Simulation summary

We ran r2SCAN and PBEsol+U on AuCrSe$_{2}$ in R$\bar{3}$m and found that its ε$_{s}$ is 12.8.